Calculated properties

HSE06 on r2SCAN geometries gives an O atom (bonded to 1 In and 3 Zn; 3.53 Å from the defect) at an O vacancy (charge +2; the missing O was bonded to 2 In, 1 Ga and 1 Zn; nearest metals In at 2.0 Å, Zn at 2.1 Å, Ga at 2.3 Å, In at 2.8 Å and In at 2.8 Å) in non-crystalline InGaZnO4 formed by cooling at 3 kelvin per picosecond (remark: such values missed their lab check; a learned potential made the glass; includes a lasting rearrangement of the glass) a ¹⁷O NMR quadrupolar coupling parameter C_Q of -2.95 MHz.